DFT results

hydroxylated α-Al2O3(0001), with 15.3 bridging OH per nm², F atom (bonded to Nb; accepting an H bond from O; one of 5 alike) of intact adsorbed NbF5, coverage 0.73 per nm²
functional: r²SCAN ΔSCF on r²SCAN+rVV10 geometries
remark: its lab check passed, but had no case like this; a bond of the surface opens; less sure, as electrons probably drifted into a level that the hole pulls down
F 1s XPS binding energy referred to the vacuum level of the surface before adsorption and calibrated to a single measured peak: 690.07 eV

amorphous HfO2 with a surface OH density of 6.7 nm⁻², F atom (bonded to Hf of the surface) of reacted ClF3 (split into ClF (with no bond to the surface) and 2 × F (on Hf)), areal coverage of 0.84 per square nanometer
functional: HSE06 ΔSCF on r²SCAN+rVV10 geometries
remark: its lab check passed, but had no case like this; one small patch, and a learned potential made the glass; other products may be lower
F 1s XPS binding energy referred to the vacuum level of the surface before adsorption and calibrated to a single measured peak: 688.09 eV

OH-terminated α-cristobalite SiO2(101) bearing 4.9 single Si–OH groups per square nanometer, F atom (bonded to Hf; one of 4 alike) of intact adsorbed HfF4, areal coverage of 0.61 per square nanometer
functional: HSE06 ΔSCF on r²SCAN+rVV10 geometries
remark: its lab check passed, but had no case like this
F 1s XPS binding energy referred to the vacuum level of the surface before adsorption and calibrated to a single measured peak: 690.91 eV